Ge replacing N in zincblende aluminium nitride (1 of 16 replaced) was studied in PBE+D3(BJ), where its net magnetic moment of the simulation cell (spin only) equals 1 Bohr magnetons and its maximum spin magnetic moment on a single atom equals 0.512 Bohr magnetons.

Within PET-OMat-S (machine-learned potential), YNbN$_{2}$S in No. 187 is found to have a bulk modulus K of 152 GPa.

Se replacing Cl in alpha-caesium chloride (1 of 16 replaced) was studied in PBE, where its calculated max. energy gap near E$_{F}$ equals 3.731 eV and its calculated HOMO-LUMO gap equals 0.000 eV. When undoped CsCl (Pm-3m) is measured, the band gap is 8.3 eV.

Within r2SCAN, Ni$_{5}$Pd$_{3}$Ag$_{2}$Cu$_{2}$In$_{4}$ in No. 8 is found to have an average DOS within approximately ±0.4 eV of the Fermi level of 0.525 states/eV per atom and a ΔH$_{mix}$ relative to Ni$_{4}$AgCuIn$_{2}$ (Pm) and Pd$_{4}$AgCuIn$_{2}$ (Pm) of 15.25 meV atom⁻¹.

Within PBEsol, a neutral Re interstitial in ReSTe in I-4m2 (24-atom cell, from the pure elements) is found to have a formation energy of 4.30 eV.

Within PBE, GaAl2As3 in P3m1 is found to have a calculated max. energy gap near E$_{F}$ of 0.940 eV and a calculated HOMO-LUMO gap of 0.940 eV.

The (11-20) surface of SnSiGe2 in P3m1 (8.2 Å film, hydrogen-capped) was studied in PBEsol, where its ionization energy equals 4.66 eV.

Within r2SCAN, As replacing Se (site 3 of 4) in a sheet of Ta$_{3}$CrSe$_{8}$ (1 of 24 replaced) is found to have a work function of 4.88 eV.

ordered BiSI$_{0.5}$Cl$_{0.5}$ in No. 31 was studied in r2SCAN+D3(BJ), where its direction-averaged hole mass m$_{h}$ (harmonic mean) equals 0.959 m0 and its ΔH$_{mix}$ relative to BiSCl (Pnma) and BiSI (Pnma) equals 9.476 meV atom⁻¹.

Within PET-OMat-S (machine-learned potential), ordered GaP$_{0.75}$As$_{0.25}$ in No. 38 is found to have a V/N of 21.6 Å³ per atom.

Within PBE, the (11-20) facet of Si$_{2}$CGe in No. 156 (t$_{film}$ = 6.9 Å) (remark: doubtful: it includes the strain energy of another functional's geometry) is found to have a γ$_{surf}$ of 0.17 J/m^2.

Bi replacing Ti (site 2 of 2) in titanium(IV) oxide in No. 65 (+3% biaxial strain in the (110) plane, 1/8 doping) was studied in LDA (remark: doubtful), where its energy of substitution equals 6.86 eV.